Simulation summary

DFT-r2SCAN run on amorphous Ga-Zn oxide (Ga:Zn = 2:1), Ga atom (bonded to 4 O; 3.90 Å from the defect) at interstitial H (charge -1; as H on metal; nearest metals Ga at 1.5 Å, Ga at 3.3 Å, Zn at 3.3 Å, Ga at 3.3 Å and Ga at 3.4 Å) (remark: not checked against measurements; a learned potential made the glass; usually not the lowest form at this charge; includes a lasting rearrangement of the glass; without the cell's charged background, about 0.2 eV higher per unit of positive charge; with the core hole its sign may differ) finished: initial-state Ga 1s binding-energy shift (relative to its element's mean in the defect-free film) = -0.32 eV, initial-state Ga 1s binding-energy shift (relative to the same atom without the defect) = -0.39 eV